Calculated properties

CuAl3P2Se2 (space group P-4m2)
functional: PBEsol, with HSE06's band energies
weighted hole mobility μ(m*_DOS/m_e)^(3/2): 87 cm² V⁻¹ s⁻¹
in-plane hole mobility (ab plane of a tetragonal, trigonal or hexagonal crystal): 61 cm² V⁻¹ s⁻¹

ZnBeSe2 (space group I-42d)
functional: PBEsol, with HSE06's band energies
weighted hole mobility μ(m*_DOS/m_e)^(3/2): 74 cm² V⁻¹ s⁻¹
in-plane hole mobility (ab plane of a tetragonal, trigonal or hexagonal crystal): 89 cm² V⁻¹ s⁻¹

MgSnP2 (space group I-42d)
functional: PBEsol, with HSE06's band energies
weighted hole mobility μ(m*_DOS/m_e)^(3/2): 75 cm² V⁻¹ s⁻¹
in-plane hole mobility (ab plane of a tetragonal, trigonal or hexagonal crystal): 120 cm² V⁻¹ s⁻¹

defect chalcopyrite CdGa2Se4
functional: PBEsol, with HSE06's band energies
weighted hole mobility μ(m*_DOS/m_e)^(3/2): 26 cm² V⁻¹ s⁻¹
in-plane hole mobility (ab plane of a tetragonal, trigonal or hexagonal crystal): 52 cm² V⁻¹ s⁻¹

Zr2N2Se (space group P6_3/mmc)
functional: PBEsol, with HSE06's band energies
weighted hole mobility μ(m*_DOS/m_e)^(3/2): 84 cm² V⁻¹ s⁻¹
in-plane hole mobility (ab plane of a tetragonal, trigonal or hexagonal crystal): 180 cm² V⁻¹ s⁻¹

MgGa2SnN4 (space group I-42m)
functional: PBEsol, with HSE06's band energies
weighted hole mobility μ(m*_DOS/m_e)^(3/2): 200 cm² V⁻¹ s⁻¹
in-plane hole mobility (ab plane of a tetragonal, trigonal or hexagonal crystal): 57 cm² V⁻¹ s⁻¹

chalcopyrite-type LiPN2
functional: PBEsol, with HSE06's band energies
weighted hole mobility μ(m*_DOS/m_e)^(3/2): 300 cm² V⁻¹ s⁻¹
in-plane hole mobility (ab plane of a tetragonal, trigonal or hexagonal crystal): 49 cm² V⁻¹ s⁻¹